{"formula": "PbSi4C5", "sg": "I-4", "xc": "DFT (PBEsol)", "mass density [g/cm³]": 5.464, "mean nearest-neighbor separation [Å]": 1.922, "cell parameter a [Å]": 7.132, "c-axis length [Å]": 4.536, "⟨d_NN⟩ (Pb site, 4-fold coordination) [Å]": 2.223}
{"formula": "1T-ZrSe2", "sg": "P-3m1", "xc": "r2SCAN+D3(BJ)", "mass density [g/cm³]": 5.406, "mean nearest-neighbor separation [Å]": 2.689, "cell parameter a [Å]": 3.786, "c-axis length [Å]": 6.167, "shortest interatomic distance involving Zr [Å]": 2.689, "expt.": "density 5.48 g/cm³ (hexagonal), a = 3.798, c = 6.192 Å (hexagonal)"}
{"formula": "InSbSeTe2", "sg": "R3m, rhombohedral", "xc": "PBE+D3(BJ)", "mass density [g/cm³]": 6.528, "mean nearest-neighbor separation [Å]": 2.931, "cell parameter a [Å]": 4.183, "c-axis length [Å]": 28.74, "⟨d_NN⟩ (In site, 6-fold coordination) [Å]": 2.913}
{"formula": "ordered Sn0.5Ge0.5Te", "sg": "Pmn21, orthorhombic", "xc": "rev-vdW-DF2", "mass density [g/cm³]": 6.184, "mean nearest-neighbor separation [Å]": 2.887, "cell parameter a [Å]": 4.316, "lattice parameter b [Å]": 11.95, "c-axis length [Å]": 4.649, "⟨d_NN⟩ (Te site, 3-fold coordination) [Å]": 2.914}
{"formula": "ZnSn5O6", "sg": "Cm, monoclinic", "xc": "PBE+D3(BJ)", "mass density [g/cm³]": 6.044, "mean nearest-neighbor separation [Å]": 2.141, "cell parameter a [Å]": 10.84, "lattice parameter b [Å]": 5.432, "c-axis length [Å]": 7.172, "interaxial angle β in the conventional cell [°]": 100.7}
{"formula": "W2AlC", "sg": "P63/mmc, hexagonal", "xc": "DFT (r2SCAN)", "mass density [g/cm³]": 12.81, "mean nearest-neighbor separation [Å]": 2.289, "cell parameter a [Å]": 2.980, "c-axis length [Å]": 13.71, "⟨d_NN⟩ (W site, 3-fold coordination) [Å]": 2.128}
{"formula": "Ga2NAs", "sg": "R3m, rhombohedral", "xc": "DFT (PBEsol)", "mass density [g/cm³]": 5.698, "mean nearest-neighbor separation [Å]": 2.089, "cell parameter a [Å]": 3.574, "c-axis length [Å]": 18.05, "⟨d_NN⟩ (N site, 4-fold coordination) [Å]": 2.081}
{"formula": "Mg3SnZn2O6", "sg": "Cm, monoclinic", "xc": "DFT (PBEsol)", "mass density [g/cm³]": 4.493, "mean nearest-neighbor separation [Å]": 1.990, "cell parameter a [Å]": 17.42, "lattice parameter b [Å]": 3.323, "c-axis length [Å]": 5.345, "interaxial angle β in the conventional cell [°]": 91.83}
{"formula": "SnTi5N8", "sg": "R-3m, rhombohedral", "xc": "DFT (PBE)", "mass density [g/cm³]": 4.858, "mean nearest-neighbor separation [Å]": 1.997, "cell parameter a [Å]": 6.082, "c-axis length [Å]": 15.05, "Ti-site bond distance averaged over the first neighbor shell [Å]": 2.048}
{"formula": "CdMgAuSn", "sg": "F-43m, cubic", "xc": "DFT (PBEsol)", "mass density [g/cm³]": 9.122, "mean nearest-neighbor separation [Å]": 2.990, "cell parameter a [Å]": 6.906, "⟨d_NN⟩ (Cd site, 8-fold coordination) [Å]": 2.990}
{"formula": "cubic perovskite SnHfO3", "xc": "DFT (PBEsol)", "mass density [g/cm³]": 8.352, "cell parameter a [Å]": 4.094}
{"formula": "AsZrN2Cl", "sg": "I-4m2, tetragonal", "xc": "DFT (PBEsol)", "mass density [g/cm³]": 4.693, "mean nearest-neighbor separation [Å]": 2.121, "cell parameter a [Å]": 3.723, "⟨d_NN⟩ (As site, 2-fold coordination) [Å]": 1.958}